First-principles data

GGA-PBE gives the (11-20) surface of rhombohedral Ga$_2$NAs (R3m) (3.6 Å film) a calculated energy gap of 0.64 eV. GGA-PBE predicts that a neutral B vacancy in BP (I-4m2) (under +1.6% of biaxial strain in the (001) plane, 32-atom cell) has an average nearest-neighbor outward relaxation at the defect site of 0.032 Å and a largest atomic shift in the host crystal of 0.051 Å. GGA-PBEsol predicts that Cd incorporated on the In sublattice ($\mathrm{Cd_{In}}$) (site 1 of 4) in rhombohedral In$_4$As$_3$Sb (R3m) (25% Cd) (remark: doubtful) has a net spin magnetic moment per cell of 0.147 μ_B and a maximum local spin moment of 0.052 μ_B. GGA-PBEsol gives the (110) surface of face-centered cubic Pd (9.6 Å film) a work function Φ of 5.00 eV. When it is measured, the work function is 5.2 eV (single crystal, (110) face, photoemission). WC predicts that the (010) surface of InGa3As3Sb (Cm) (6.3 Å film) (remark: doubtful: it includes the strain energy of another functional's geometry) has a γ$_{surf}$ of 0.59 J/m². GGA-PBEsol predicts that In2Te5 (I4/m) has an effective mass of electrons of 0.30 mₑ. GGA-PBEsol gives rhombohedral ZnSiP$_2$ (R3m) a DOS within ~0.2 eV of E$_F$ of 0.144 states/eV per atom. LDA gives a neutral Cu vacancy (site 2 of 2) in ScCu2AlO4 (P2/m) (32-atom cell) a calculated largest gap near E$_F$ of 2.390 eV and a calculated HOMO-LUMO gap of 0.000 eV. GGA-PBEsol predicts that a (001) slab of CaBi$_2$ (about 9 Å thick) (remark: doubtful) has a DOS within ~0.2 eV of E$_F$ of 0.466 states/eV per atom. PET-OMAD-S+D3(BJ) (machine-learned potential) gives tetragonal Ag$_2$BrCl (P4/mmm) a volume of 20.6 A^3/atom. GGA-PBE predicts that the (010) surface of orthorhombic FeNiB$_2$ (Amm2) (8.4 Å film) (remark: doubtful) has a work function Φ of 4.73 eV. SevenNet-0 (machine-learned potential) gives a neutral vacant O site ($\mathrm{Vac_{O}}$) (site 1 of 2) in tetragonal LuSi$_2$TaO$_8$ (I-4) (24-atom cell, from the pure elements) a defect formation energy of 5.84 eV.